First-principles data

Sc2Mn3Ir in C2/m
functional: DFT (r2SCAN)
shortest Mn–Mn bond length: 2.52 Å
minimum Mn–Ir interatomic distance: 2.62 Å
minimum Sc–Ir interatomic distance: 2.98 Å